First-principles data

Within rev-vdW-DF2, an atomically thin sheet of alpha-GeSe in Pnma (1 ML) is found to have an enthalpy of formation of -0.13 eV per atom.